Calculated properties

| formula | symmetry | functional | energy of formation [eV/atom] |
|---|---|---|---|
| CsSr2ReO6 | P2_1/m, monoclinic | r2SCAN | -2.48 |
| LuUO4 | P4/mbm, tetragonal | r2SCAN | -3.76 |
| K2NiAs2 | Immm, orthorhombic | PBE | -0.37 |
| sodium tetrafluoroferrate | Cmcm, orthorhombic | r2SCAN+U | -2.66 |
| Gd2CuAuGe2 | Pmc21 | r2SCAN | -0.80 |
| Mn2VF6 | P4_2/mnm, tetragonal | PBE | -2.37 |
| BaCrS2 | P4/nmm, tetragonal | PBE | -1.31 |
| Rb3Fe2Br2Cl7 | Cm, monoclinic | r2SCAN+U+rVV10 | -1.56 |